Simulation summary

Calculations on H_i migration in Ru [P63/mmc, #194] (no tunneling, in the fastest direction, along [001]) with PBEsol + harmonic transition-state theory on rescaled r2SCAN geometries and vibrations (remark: the same calculation in r2SCAN missed its lab check on activation energies) yield a log₁₀ D (D in m²/s) at 100 °C of -14.9, a log₁₀ D (D in m²/s) at 400 °C of -11.0, a log₁₀ D (D in m²/s) at 800 °C of -9.2, an Arrhenius activation energy E_a of diffusion at 400 °C of 0.63 eV and a log₁₀[D₀/(m² s⁻¹)] at 400 °C of -6.2.
Calculations on H_i migration in Zr [P63/mmc, #194] (no tunneling, in the slowest direction, nearly isotropic) with PBEsol + harmonic transition-state theory on rescaled r2SCAN geometries and vibrations (remark: the same calculation in r2SCAN missed its lab check on activation energies) yield a log₁₀ D (D in m²/s) at 100 °C of -12.6, a log₁₀ D (D in m²/s) at 400 °C of -9.7, a log₁₀ D (D in m²/s) at 800 °C of -8.4, an Arrhenius activation energy E_a of diffusion at 400 °C of 0.46 eV and a log₁₀[D₀/(m² s⁻¹)] at 400 °C of -6.2.
Calculations on H migration by the interstitial mechanism in V [Im-3m] (no tunneling) with RPBE + harmonic transition-state theory on rescaled r2SCAN geometries and vibrations (remark: the same calculation in r2SCAN missed its lab check on activation energies; run without spin, though r2SCAN would give the crystal moments; rough, as the barrier is comparable to kT) yield a log₁₀ D (D in m²/s) at 100 °C of -7.9, a log₁₀ D (D in m²/s) at 400 °C of -7.4, a log₁₀ D (D in m²/s) at 800 °C of -7.1, an Arrhenius activation energy E_a of diffusion at 400 °C of 0.09 eV and a log₁₀[D₀/(m² s⁻¹)] at 400 °C of -6.7.
Calculations on O_i migration in Pd2Si [P-62m, #189] (in the slowest direction, within the (001) plane) with r2SCAN+rVV10 + harmonic transition-state theory on rescaled r2SCAN geometries and vibrations (remark: not checked against measurements; one saddle of the network is mostly a move of host atoms, with an assumed prefactor; reaching this path from the most stable site may cost more) yield a log₁₀ D (D in m²/s) at 100 °C of -30.6, a log₁₀ D (D in m²/s) at 400 °C of -20.3, a log₁₀ D (D in m²/s) at 800 °C of -15.6, an Arrhenius activation energy E_a of diffusion at 400 °C of 1.70 eV and a log₁₀[D₀/(m² s⁻¹)] at 400 °C of -7.6.
Calculations on O migration by the interstitial mechanism in TiAlN2 [I41/amd] (at rest O takes a site of N and pushes that atom out, in the fastest direction, within the (001) plane) with PBEsol + harmonic transition-state theory on rescaled r2SCAN geometries and vibrations (remark: not checked against measurements; most of the impurity would be trapped at vacancies, so a measured diffusivity would be lower) yield a log₁₀ D (D in m²/s) at 100 °C of -39.6, a log₁₀ D (D in m²/s) at 400 °C of -24.8, a log₁₀ D (D in m²/s) at 800 °C of -18.0, an Arrhenius activation energy E_a of diffusion at 400 °C of 2.45 eV and a log₁₀[D₀/(m² s⁻¹)] at 400 °C of -6.5.
With PBEsol + harmonic transition-state theory on rescaled r2SCAN geometries and vibrations, we obtain for H_i migration in WN [Pm-3m, #221] (no tunneling) (remark: not checked against measurements) a log₁₀ D (D in m²/s) at 100 °C of -28.0, a log₁₀ D (D in m²/s) at 400 °C of -17.9, a log₁₀ D (D in m²/s) at 800 °C of -13.2, an Arrhenius activation energy E_a of diffusion at 400 °C of 1.68 eV and a log₁₀[D₀/(m² s⁻¹)] at 400 °C of -5.3.
Calculations on a single O atom inserted into amorphous Ir45Ta55 (mean over cells, no tunneling) with r2SCAN + harmonic transition-state theory (remark: not checked against measurements; a site's energy may be too low, if the glass itself settled; for H in metallic glasses such barriers are mostly above the measured ones; a learned potential made the glass; may be off by several orders of magnitude) yield a log₁₀(D/m² s⁻¹) at 25 °C of -43.9, a log₁₀(D/m² s⁻¹) at 100 °C of -36.4 and a log₁₀(D/m² s⁻¹) at 400 °C of -23.1.
Calculations on H_i migration in OsAl [Pm-3m, #221] (no tunneling) with r2SCAN+rVV10 + harmonic transition-state theory on rescaled r2SCAN geometries and vibrations (remark: not checked against measurements) yield a log₁₀ D (D in m²/s) at 100 °C of -9.5, a log₁₀ D (D in m²/s) at 400 °C of -8.2, a log₁₀ D (D in m²/s) at 800 °C of -7.6, an Arrhenius activation energy E_a of diffusion at 400 °C of 0.22 eV and a log₁₀[D₀/(m² s⁻¹)] at 400 °C of -6.5.